DFT results

At the DFT-PBE level, the (100) surface of NiRuSi₄ (C2/m) (d_slab = 18.8 Å) shows an E_vac − E_F of 4.99 eV.